Simulation summary

Calculations on hexagonal In$_2$GaB$_3$N$_6$ (P-6, no. 174) with r2SCAN+rVV10 (remark: doubtful: it includes the strain energy of another functional's geometry) yield an E$_{mix}$ (ref. InB$_2$N$_3$ and InGa$_2$N$_3$, both P63/mcm) of 105.9 meV atom⁻¹.